First-principles data

[r2SCAN+D3(BJ)] TiSn2S2Te2Se2 (C2/m), ε_biax = -3% in the (100) plane: near-Fermi-level density of states (DOS, window half-width ≈ 0.2 eV) = 0.271 states/eV per atom, average in-plane stress (tensile positive) = -1.769 GPa
[r2SCAN] BaPbCl4 (P4/mmm): ΔH_f = -2.14 eV atom⁻¹
[r2SCAN+rVV10] La2AgSi (Fm-3m): volume per atom = 26.3 Å^3/atom
[r2SCAN] W2Mo2CrC5 (Amm2), ε_biax = -1.5% in the (001) plane (remark: doubtful): strain energy = 11.95 meV/atom
[PBEsol] SrRh6Sn3Bi (P-6m2): volume per atom = 18.6 Å^3/atom
[PBEsol] Rb2SiH6 (Fm-3m): C44 = 11.48 GPa, Poisson's ratio ν_H in the Hill approximation = 0.266, longitudinal acoustic velocity (polycrystalline average) = 3.584 km/s, polycrystalline shear wave velocity = 2.023 km/s, θ_D from the mean sound velocity = 277.3 K
[r2SCAN] stannite Cu2CdSiTe4 (I-42m), -3% biaxial strain in the (100) plane: calculated band gap = 0.66 eV
[HSE06] Li2HgSiS2Se2 (Fmm2): ΔH_f = -0.90 eV atom⁻¹